With HSE06, we obtain for neutral C in an interstitial position in Nb2Pd9Sb in P4/mmm, No. 123 (24-atom cell) an average DOS within approximately ±0.4 eV of the Fermi level of 0.425 states/eV per atom.